[rev-vdW-DF2] cyclo[CCCH2CH2CH(O)CH](ads) → CCH2CH2CH(O)CHC(ads) on W(110) (remark: this method missed its lab check): activation energy from the adsorbed reactant = 0.80 eV
[r2SCAN+rVV10//rev-vdW-DF2] MoO adsorbed on Mo(110) precovered with 7.1 C per nm², 1.12 nm² cell (remark: the same calculation in rev-vdW-DF2 missed its lab check on clean surfaces; the surface itself rearranges; the layer rearranges into a higher form than its reference, and a lower one may exist; the layer has a lower arrangement that the search missed; the search may have missed a lower arrangement of the layer; may include a further rebuilding of the surface): energy of formation from Mo(s), H2O(g) and H2(g) = -2.13 eV, weakening of adsorption relative to the clean surface (positive if weaker) = -1.85 eV
[r2SCAN+rVV10] initially clean (10-10) surface of AlN after 4.3 N per nm² have each been replaced by 3 Cl, 0.93 nm² cell (remark: a rebuilt layer, which a real surface needn't reach; from a provisional projection): mean ICOHP per Cl-Al bond, added Cl with 2 Al neighbors = -5.05 eV, mean Cl-Al bond order (ICOBI) for added Cl bonded to 2 Al = 0.55
[r2SCAN+rVV10] Ru(0001)-(1×1)-H with H in all fcc hollows, O atom (in HO4Ru; bonded to Ru; one of 2 alike) of reacted RuO4 (turned into HO4Ru (with H from the slab, on Ru)), coverage 0.99 per nm² (remark: other products may be lower): bond length d(O-Ru) = 1.68 Å, Δz above the uppermost heavy atom of the adsorbate-free surface = 3.6 Å
[HSE06 on r2SCAN geometries] a-In–Ga–Zn–O with cation ratio In:Ga:Zn = 2:1:2, O atom (bonded to 3 Zn; 3.30 Å from the defect) at an O vacancy holding one H (charge -1; as H on metal; the missing O was bonded to 2 In and 2 Zn; nearest metals In at 2.2 Å, In at 2.2 Å, Zn at 2.5 Å, Zn at 2.9 Å and Zn at 3.0 Å) (remark: such values missed their lab check; a learned potential made the glass; it may ionize in a larger cell; metals trap two of the electrons, and in HSE06 such forms are almost never as stable as charge +1; includes a lasting rearrangement of the glass): ¹⁷O C_Q = 5.27 MHz
[PW6B95-D3(BJ)//ωB97X-D3(BJ)] the gas-phase reaction Hf(CH3)2Cp2 + SiH3OH → Hf(OSiH3)(CH3)2Cp + CpH, second reactant: a molecular model of a lone silanol, in its smallest model; surface modeled: silica (remark: not checked against measurements): enthalpy change from reactants to products at 298 K = 2.7 kJ mol⁻¹
[r2SCAN ΔSCF on r2SCAN+rVV10 geometries] bare Pnma-NiSi(010) (shortest cell edge along b), C atom (in C2H5; bonded to 3 H and C) of reacted ZnEt2 (split into C2H5Zn (on Ni and Si) and C2H5 (on Si)), coverage 0.44 per nm² (remark: its lab check passed, but had no case like this; the thin slab distorts; the surface is metastable, as it has a lower form; other products may be lower): C 1s core-level binding energy relative to EF (calibrated against one experimental peak) = 284.28 eV
[HSE06 ΔSCF on r2SCAN+rVV10 geometries] amorphous InGaZnO4 with 6.9 OH per nm², C atom (bonded to 3 H and N; one of 2 alike) of intact adsorbed SiH3(NMe2), coverage 0.86 per nm² (remark: its lab check passed, but had no case like this; one small patch, and a learned potential made the glass; the surface is metastable, as it has a lower form; partly dissociated, with a bond stretched by over 18%): C 1s binding energy (referenced to the vacuum level of the adsorbate-free surface, calibrated to one measured line) = 290.56 eV